InBiO2 [R-3m], (11-20) surface, 8.4 Å film
functional: PBEsol
surface energy: 0.92 J/m²

PbSn₅SeS₅ [P1]
functional: PET-MAD-S 1.6 (machine-learned potential)
E_f: -0.48 eV per atom

InGa4P4Sb [Imm2], (100) surface, 6.0 Å film
functional: HISS
calculated lowest direct band-gap energy E_dir: 1.469 eV

TlO3Cl [R3m]
functional: rVV10
remark: doubtful
hole effective mass (harmonic mean over directions): 1.604 m₀

ordered Cd₀.₂₅Mg₀.₁₂₅Zn₀.₆₂₅Te [Cm]
functional: optB88-vdW
hole effective mass (harmonic mean over directions): 0.218 m₀

K₂PtSb₂ (potassium platinum antimonide) [Cmcm], (100) surface, film 13.8 angstroms in thickness
functional: HSE06
remark: doubtful: the cells may differ in a second way, such as a distortion that only some of them made, so their differences needn't come from the stated change
calculated lowest direct band-gap energy E_dir: 1.165 eV

Pt₆Ga₈Ge (platinum gallium germanide) [R3̄], Ni on the Pt site (Ni_{Pt}), sublattice concentration 1/12
functional: r2SCAN
ΔE_sub: 0.73 eV

La3Y2Sn3 [P63/mcm]
functional: rMS-RPBEl
density of states within about 0.4 eV of the Fermi energy: 0.913 states/eV per atom

In₉Ga₂Sn intermetallic [Pmmm], neutral vacant In site (Vac_{In}) (site 6 of 6), pure-element reservoirs, 24-atom supercell
functional: r²SCAN+SOC
remark: doubtful: it includes the strain energy of another functional's geometry
defect formation energy: 0.02 eV

CaLu₂O₄ (calcium lutetium oxide) [Fd3̄m], neutral vacant O site (Vac_{O}), pure-element reservoirs, 28-atom supercell
functional: r²SCAN+rVV10
defect formation energy: 7.07 eV

GdNbO4 [C2/c], C substituting for O (3-fold site), 1 in 16
functional: r2SCAN
remark: doubtful: it includes the strain energy of another functional's geometry
ΔE_sub: 8.76 eV

Ge4Si3 [Imm2], As substituting for Si (site 2 of 6), 16.7% As
functional: r2SCAN
calculated maximum bandgap in the neighbourhood of the Fermi energy: 0.348 eV
calculated HOMO-LUMO gap: 0.000 eV

V₂OF₄ [C2/c]
functional: PBEsol+DMFT
maximum long-time d-shell magnetic moment in the paramagnetic phase: 1.949 Bohr magnetons
highest instantaneous on-site magnetic moment of the d electrons: 2.127 Bohr magnetons

Ba4Zn3Ge [Pmm2], neutral Zn vacancy (site 1 of 3), 32-atom cell
functional: HSE06
density of states within about 0.4 eV of the Fermi energy: 0.775 states/eV per atom

ordered ZnSe₀.₇₅Te₀.₂₅ [Amm2], neutral vacant Se site (Vac_{Se}) (site 2 of 2), pure-element reservoirs, 32-atom supercell
functional: HSE06
remark: doubtful: it includes the strain energy of another functional's geometry
defect formation energy: 3.72 eV

Pd₄Au₄Ag intermetallic [I4/mmm], (100) surface, film 12.7 angstroms in thickness
functional: PBEsol
electron work function: 5.10 eV